Simulation summary

We ran r2SCAN+rVV10 on TiO2-ended tetragonal SrTiO3(001) after HF adsorption at 9.9 per nm² on the bare surface (1.21 nm^2 surface supercell) (remark: a rebuilt layer, which a real surface needn't reach; from a provisional projection) and found that its mean ICOHP of the intact back bonds to Sr, Ti before the modification (surface O bonded to 1 H of the added atoms) is -2.66 eV and its mean ICOHP of the intact back bonds to Sr, Ti after the modification (surface O bonded to 1 H of the added atoms) is -1.53 eV.